{"compound": "hexagonal SrPtP", "space_group": "P6_3/mmc, No. 194", "method": "r²SCAN", "magnetic moment per atom [μB/atom]": 0.00}
{"compound": "TlTeF5", "space_group": "P21/m", "method": "r²SCAN", "magnetic moment per atom [μB/atom]": 0.00}
{"compound": "WBe71", "space_group": "P-62m", "method": "r²SCAN", "magnetic moment per atom [μB/atom]": 0.00}
{"compound": "ZnCo2Al2O7", "space_group": "R3m", "method": "r²SCAN", "magnetic moment per atom [μB/atom]": 0.00}